Compound, Case, Method, Remark, E_max(proposed path) − E(gas-phase reactant) [eV]
*O3 → *O2 + *O on Ru(0001) predosed with oxygen to 9.8 atoms nm⁻², slab area 1.02 × 10⁻¹⁴ cm² per cell, optB88-vdW//rev-vdW-DF2, the same calculation in rev-vdW-DF2 missed its lab check on clean surfaces' barriers; any barrier to entering the layer is left out; no saddle was found on the path, -2.68
dissociation of surface-bound SiCl3N(C(CH3)(NCH3))(CH3) into surface-bound SiCl2N(C(CH3)(NCH3))(CH3) and Cl on Sc/Si-terminated ScSi(010) (axes c < a < b), -, optB88-vdW//rev-vdW-DF2, "the same calculation in rev-vdW-DF2 missed its lab check; no saddle, as the path falls straight to the products; a reactant or product has no intact minimum", -2.16
the reaction AlH3(N(CH3)3)* → AlH3* + N(CH3)3* on Al/Ir-terminated IrAl(110) precovered with 9.8 F per nm², 1.02 nm² cell, RPBE//rev-vdW-DF2, the layer has a lower arrangement that the search missed; the surface itself rearranges; counts from the reactant's rearranged layer; the search may have missed a lower arrangement of the layer; may include a further rebuilding of the surface; no saddle was found on the path, -3.33
elementary step WBr5* → WBr4* + Br* on the Si termination of tetragonal WSi2(112) at 18.5 nm⁻² W precoverage, slab area 1.24 × 10⁻¹⁴ cm² per cell, r2SCAN+rVV10//rev-vdW-DF2, "the same calculation in rev-vdW-DF2 missed its lab check on clean surfaces' barriers; the layer is metastable; no saddle, as the path falls straight to the products; a reactant or product has no intact minimum; further bonds break past the saddle", -10.02
MoBr4* → MoBr3* + Br* step on Si-terminated Mo3Si(110) at a CH3 precoverage of 7.4 nm⁻², slab area 1.35 × 10⁻¹⁴ cm² per cell, RPBE//rev-vdW-DF2, "the layer has a lower arrangement that the search missed; the barrier may be far too high, as the top wasn't joined to the reactant; any barrier to entering the layer is left out; no saddle, as the path falls straight to the products", 3.51